Ag4Mg5Tl (P4/mmm), +1.5% biaxial strain in the (001) plane by r2SCAN -> εzz (z normal to the (001) plane) -1.132 %
Ti3Cu4 (I4/mmm), -2.4% biaxial strain in the (001) plane by r2SCAN -> εzz (z normal to the (001) plane) 2.807 %